{"formula": "GaAlGeO5", "sg": "Pnma, no. 62", "xc": "DFT-HSE06", "calculated band gap [eV]": 4.24}
{"formula": "Ni2PtSi6", "sg": "Immm", "xc": "DFT-r2SCAN", "calculated band gap [eV]": 0.00}
{"formula": "chalcopyrite GaAlAs2", "xc": "DFT-HSE06", "calculated band gap [eV]": 2.07}
{"formula": "Hf4Ti2TlPbB10", "sg": "Pmn21", "xc": "DFT-r2SCAN", "calculated band gap [eV]": 0.00}
{"formula": "Zr2AuN", "sg": "P63/mmc, no. 194", "xc": "DFT-r2SCAN", "calculated band gap [eV]": 0.00}
{"formula": "RbAsS3", "sg": "Immm, no. 71", "xc": "DFT-HSE06", "calculated band gap [eV]": 2.22}
{"formula": "BaBeTe2", "sg": "I-42d, no. 122", "xc": "HSE06+D3", "calculated band gap [eV]": 1.25}
{"formula": "Li5IrPt4In6", "sg": "F-43m, no. 216", "xc": "r2SCAN+rVV10", "calculated band gap [eV]": 0.00}